crystal, space group, method, me* [m₀]
CdMg6S7, "R3m, rhombohedral", HSE06, 0.29
Cd2Zr3O8, "C2/m, monoclinic", PBEsol, 0.47